crystal & symmetry & case & theory & remark & result \\
\hline
Si3C2Ge & P3m1 & at 4 GPa & r2SCAN & - & density of states within about 0.2 eV of the Fermi level 0.230 states/eV per atom \\
hafnium titanium vanadium nitride HfTi2VN4 & P2/m & - & AM05 & - & density of states within about 0.2 eV of the Fermi level 0.486 states/eV per atom; spin polarisation near the Fermi level -0.13 %; largest spin moment on one atom 0.163 μB \\
zirconium titanium nitride ZrTi3N4 & Pm-3m & uniaxial strain ε = -1% along [001] & r2SCAN & - & density of states within about 0.2 eV of the Fermi level 0.404 states/eV per atom \\
silver nickel fluoride AgNiF4 & Cmmm & - & WC & doubtful & density of states within about 0.2 eV of the Fermi level 0.388 states/eV per atom; spin polarisation near the Fermi level 33.45 % \\
intermetallic Ni4MnAl3 & Im-3m & - & PBEsol & - & density of states within about 0.2 eV of the Fermi level 0.565 states/eV per atom; spin polarisation near the Fermi level -23.29 %; largest spin moment on one atom 3.261 μB \\
FeMn2CSn & P4/mmm & at 2 GPa & PBEsol & - & density of states within about 0.2 eV of the Fermi level 0.919 states/eV per atom; spin polarisation near the Fermi level -11.31 %; largest spin moment on one atom 1.222 μB \\
vanadium nickel silicide VNiSi & F-43m & - & r2SCAN & - & density of states within about 0.2 eV of the Fermi level 1.110 states/eV per atom; mean Fermi velocity 1.518 10⁵ m/s; spin polarisation near the Fermi level 95.80 %; largest spin moment on one atom 0.958 μB \\
hafnium molybdenum niobium nitride HfMoNbN3 & Imm2 & at 16 GPa & PBE & - & density of states within about 0.2 eV of the Fermi level 0.379 states/eV per atom \\
ZnSc2S4 & - & sheet, on the lattice of ZnAl2S4 & PBEsol & - & density of states within about 0.2 eV of the Fermi level 0.327 states/eV per atom \\
Ga2Al2N3As & Pm & uniaxial strain ε = +2% along [100] & PBEsol & - & density of states within about 0.2 eV of the Fermi level 0.070 states/eV per atom; energy relative to the unstrained cell 3.554 meV/atom; uniaxial stress, positive in tension 4.320 GPa \\
titanium selenide Ti3Se4 & C2/m & sheared by +3% between the [001] and [010] axes & vdW-DF-cx & - & density of states within about 0.2 eV of the Fermi level 0.925 states/eV per atom; spin polarisation near the Fermi level 33.62 %; largest spin moment on one atom 0.743 μB \\
intermetallic WMo & Cmmm & -1.2% equibiaxial strain in (001) & WC & - & density of states within about 0.2 eV of the Fermi level 0.546 states/eV per atom; mean in-plane stress, positive in tension -6.154 GPa \\
Ni2GeSi & P2_1/m & uniaxial strain ε = -1.2% along [100] & PBE & - & density of states within about 0.2 eV of the Fermi level 0.289 states/eV per atom \\
intermetallic PtCuAl2 & P2_1 & sheared by +2.4% between the [100] and [010] axes & PBE & - & density of states within about 0.2 eV of the Fermi level 0.254 states/eV per atom \\
TaSbSe5 & I4mm & - & PBEsol & - & density of states within about 0.2 eV of the Fermi level 0.455 states/eV per atom \\
VNbCB & R3m & uniaxial strain ε = +3% along [0001] & PBE & - & density of states within about 0.2 eV of the Fermi level 0.496 states/eV per atom; mean Fermi velocity 3.559 10⁵ m/s; energy relative to the unstrained cell 9.274 meV/atom; uniaxial stress, positive in tension 9.837 GPa \\